Computed values

With r2SCAN+rVV10, we obtain for Zn2IrSb (P-3m1) an E_f of -0.10 eV/atom. Calculations on Sn4C (P6/m) with DFT (r2SCAN) yield a crystal density of 6.59 g/cm3, an E_hull (compound itself excluded from the hull) of 138 meV/atom, an E_coh of 3.99 eV/atom and a Fermi-level density of states of 0.43 per eV per atom. With DFT (r2SCAN), we obtain for Al10CoMn3 (P6_3/mmc) a magnetic moment of 0.00 μ_B/atom. With DFT (r2SCAN), we obtain for VPdAu (C2/c) a largest atomic magnetic moment of 1.94 μB, a saturation magnetization of 0.00 T, a magnitude of the spin polarisation of the Fermi-level density of states of 0.00 % and an E(lowest non-FM order) − E(FM) of -188 meV per magnetic atom. Calculations on Sr3PdZn2Sb4 (Cm) (no spin) with DFT (r2SCAN) yield a crystal density of 5.89 g/cm3, an E_coh of 3.07 eV/atom and a Fermi-level density of states of 0.115 per eV per atom. With the learned potential PET-MAD, at its own relaxed structure and not DFT's, we obtain for Li2Zn3P2H2 (P1) a V0 (MLIP-relaxed structure) of 16.01 Å³ per atom, a MLFF-predicted E_form after MLFF relaxation of -0.405 eV/atom and a formation energy with respect to competing phases, with relaxations and energies from the same ML interatomic potential of 41 meV/atom. Calculations on Hf2SiO6 (P-1) with DFT (r2SCAN) yield a calculated band gap of 5.08 eV. Calculations on Mg3ZrO5 (Pca21) with DFT (r2SCAN) yield a volume of 10.5 Å³ per atom. With DFT (r2SCAN), we obtain for Sn3UPm (P-1) an E_f of -0.51 eV/atom. With r2SCAN+rVV10, we obtain for LiBiO2(OH)2 (P21/c) a volume of 9.3 Å³ per atom. Calculations on Sc2AuBiO6 (Cm) with r2SCAN+rVV10 yield a volume of 12.5 Å³ per atom. Calculations on BeGeW2Te6 (P-1) with r2SCAN+rVV10 yield an E_f of -0.14 eV/atom. With DFT (r2SCAN), we obtain for Sc3SrAs3 (P2_1/m) (remark: the magnetic order is undecided) a magnetic moment of 0.12 μ_B/atom. With DFT (PBEsol), we obtain for a (2-1-12)-oriented surface of Ni3Co3C (P31m) a specific surface energy of 2.47 J/m2. Calculations on SrCs2Si4 (R3) with DFT (r2SCAN) yield a crystal density of 3.25 g/cm3, an E_hull (compound itself excluded from the hull) of 41 meV/atom and an E_coh of 3.36 eV/atom. With DFT (r2SCAN), we obtain for Ga4Sb2O9 (Pbam) a crystal density of 5.77 g/cm3, an E_hull (compound itself excluded from the hull) of -2 meV/atom and an E_coh of 4.66 eV/atom. Calculations on VLuGe (I4/mmm) with DFT (PBEsol) yield a calculated band gap of 0.00 eV. Calculations on rhombohedral silver fulminate (AgCNO) with r2SCAN+rVV10 yield a crystal density of 3.92 g/cm3, an E_hull (compound itself excluded from the hull) of 896 meV/atom and an E_coh of 4.27 eV/atom. When AgCNO (R-3) is measured, the density is 3.796 g/cm³ (trigonal, single crystal, X-ray density, X-ray diffraction). With r2SCAN+DMFT on the frontier bands at 600 K with U = 3.7 eV and J = 0.41 eV, we obtain for TiAcO3 (Pnma) (u: 3.7, j: 0.41, bands: r2scan, kelvin: 600) a single-axis instantaneous local moment (frontier-band DMFT) of 1 μB. With DFT (r2SCAN), we obtain for Y3SbO6 (I2_13) a magnetic moment of 0.00 μ_B/atom. With DFT (r2SCAN), we obtain for MgS (F-43m) a crystal density of 2.06 g/cm3 and an E_coh of 3.98 eV/atom. When MgS (Fm-3m) is measured, the cohesive energy is 4 eV per atom (from formation heats). When MgS (cubic, Fm-3m) is measured, the density is 2.68 g/cm³ (298 K). With r2SCAN+U, we obtain for CdCuO2 (I4_1/amd) a crystal density of 7.37 g/cm3. Calculations on GaBa2Se3 (P-1) with DFT (r2SCAN) yield a volume of 36.0 Å³ per atom. Calculations on BiIr5 (P2_1/m) (no spin) with DFT (r2SCAN) yield a crystal density of 18.72 g/cm3, an E_coh of 6.29 eV/atom and a Fermi-level density of states of 0.799 per eV per atom. With DFT (r2SCAN), we obtain for Zr2Ir2SbAs (P-4m2) an E_f of -1.06 eV/atom. Calculations on ordered ZnSe0.875S0.125 (P-42m) with hybrid DFT (HSE06) yield a crystal density of 5.06 g/cm3 and an E_hull (compound itself excluded from the hull) of 4 meV/atom. Calculations on L12 Pd3Mn with DFT (r2SCAN) yield a modulus of rigidity (G) of 56 GPa and a modulus of elasticity of 150 GPa. Calculations on AuMnTiP (P2_1/m) with r2SCAN+rVV10 (remark: the magnetic order is undecided) yield a magnetic moment of 0.55 μ_B/atom. Calculations on ordered Ba0.4Sr0.6O (C2/m) with DFT (r2SCAN) yield a crystal density of 5.46 g/cm3, an E_hull (compound itself excluded from the hull) of 23 meV/atom and an E_coh of 5.23 eV/atom. With r2SCAN+rVV10, harmonic, we obtain for Pr2B4O8ICl (P1) a r2SCAN-calculated lowest optical vibrational frequency at Γ (minus sign for imaginary modes) of 27 cm⁻¹, a highest optical phonon frequency at the Gamma point calculated with r2SCAN without LO/TO splitting of 1468 cm⁻¹, a lowest phonon frequency at cell-doubling wave vectors from r2SCAN (negative values denote imaginary modes) of 13 cm⁻¹, a largest imaginary phonon frequency (r2SCAN, given as negative, 0 if none) of 0 cm⁻¹, a maximum phonon wavenumber at the r2SCAN level of 1551 cm⁻¹ and an average phonon frequency ⟨ω⟩ calculated with r2SCAN of 525 cm⁻¹. With DFT (r2SCAN), we obtain for Mn6Ta3Ti3Ge5Si (Amm2) a magnetic moment of 0.91 μ_B/atom. With DFT (r2SCAN), we obtain for Cu2WO6 (P-1) a magnetic moment of 0.06 μ_B/atom.